| formula | symmetry | case | functional | remark | result |
|---|---|---|---|---|---|
| W2GeSi3 | Immm | (010) surface, 7.9 Å film | PBEsol | - | surface energy σ 2.39 J m⁻² |
| NiAgF2 | R-3m | (11-20) surface, 4.4 Å film | r2SCAN | doubtful | N(E) within ~0.2 eV of EF 0.383 states/eV per atom; spin polarisation of the electronic states near the Fermi level -77.43 % |
| Mo2Nb6Ta (100) | C2/m, monoclinic | slab thickness = 19.5 Å | HSEsol | - | N(E) within ~0.2 eV of EF 0.852 states/eV per atom |
| B6Fe3Ni20 | Fm-3m, cubic | neutral point defect O_i, simulation box of 29 atoms | HSE06 | - | net spin magnetization integrated over the cell 22.07 μB; largest single-site spin moment (m_max) 3.591 μB |
| Bi2CaO6Ti | R3, rhombohedral | point defect Sn_Bi (3-fold site), 1-in-6 replacement | TASK | - | net spin magnetization integrated over the cell 1 μB; largest single-site spin moment (m_max) 0.401 μB |
| NbSn2S6 | R-3 | sheet, 2 layers | HSE06+D3(BJ) | - | N(E) within ~0.2 eV of EF 0.186 states/eV per atom |
| AlGaTi3 | Cm, monoclinic | - | N12 | - | net spin moment 0.02 μB/atom |
| MnCoFe3Ni3 | I4mm | - | MACE-MPA-0 (machine-learned potential) | - | transverse elastic wave velocity in the polycrystal 2.904 km/s; θD^el 427.8 K |
| BeCsF3 (001) | P212121, orthorhombic | slab thickness = 12.9 Å | LDA | doubtful: it includes the strain energy of another functional's geometry | surface energy σ 0.17 J m⁻² |
| Ag2Cu3In | Cm | - | HSE06 | - | calculated Eg 0.00 eV |
| ZnAl2O4 spinel | Fd-3m | Ni substituting for Al, 1 in 16 | HSE06 | doubtful: it includes the strain energy of another functional's geometry | substitutional energy 5.68 eV |
| Mg2P4SiSn | I-4, tetragonal | - | LDA | - | electron effective mass 0.51 m₀ |
| Cl6KMnSb | P312, trigonal | - | PBEsol+U | - | largest single-site spin moment (m_max) 4.487 μB |
| RbLiZnO2 | C2/m | In substituting for Zn, 1 in 6 | HSE06 | - | calculated largest eigenvalue gap in the neighborhood of the Fermi level 2.808 eV; calculated energy separation between the highest filled and lowest empty states 0.000 eV |
| InAl4Sb5 | I-4m2 | (100) surface, 8.8 Å film | PBEsol | - | VBM depth below vacuum 4.78 eV |
| Al9Mn3Si | P63/mmc, hexagonal | point defect Mg_Mn, 1-in-6 replacement | SOGGA | doubtful | substitutional energy 2.31 eV |